Computed values

[r²SCAN+rVV10] tetragonal GdOBr (P4/nmm): formation energy from the elements = -3.2 eV atom⁻¹
[DFT-r2SCAN] trigonal PbS2 (P-3m1): formation energy from the elements = -0.1 eV atom⁻¹
[r²SCAN+rVV10] tetragonal ordered Ge0.25Si0.75S2 (P-4): formation energy from the elements = -0.7 eV atom⁻¹
[DFT-r2SCAN] orthorhombic OsRuSi3 (Pbcn): formation energy from the elements = -0.5 eV atom⁻¹